r²SCAN run on TaV4Pd in Cmmm finished: density ρ = 9.460 g/cm³, mean NN distance = 2.514 Å, cell length a = 4.480 Å, lattice parameter b = 12.54 Å, lattice parameter c = 3.068 Å, V–neighbour distance averaged over the 8 closest atoms = 2.635 Å
PBEsol run on Ag7Au2Cu6 in R3 finished: density ρ = 10.60 g/cm³, mean NN distance = 2.565 Å, cell length a = 7.303 Å, lattice parameter c = 15.57 Å, Au–neighbour distance averaged over the 6 closest atoms = 2.661 Å, Ag–neighbour distance averaged over the 6 closest atoms = 2.623 Å